First-principles data

transition-state theory on rev-vdW-DF2//r²SCAN+rVV10 predicts that the reaction O-H* + SiH2(NEt2)2 → O-SiH2(NEt2)* + HNEt2 (SiH2(NEt2)2 = bis(diethylamino)silane) on amorphous SiO2 with 4.1 OH per nm² (1.45 nm² cell, gas at 10 Pa) (remark: this method missed its lab check on sticking probabilities; one patch of a glass that a learned potential made; the reference surface relaxed to a lower form; the slab has a lower form) has a log10(net TOF / s⁻¹) at 150 °C, without competing reactions of 3.9, a log10(net TOF / s⁻¹) at 250 °C, without competing reactions of 2.5, a log10(net TOF / s⁻¹) at 350 °C, without competing reactions of 1.5 and a log10(net TOF / s⁻¹) at 450 °C, without competing reactions of 0.7.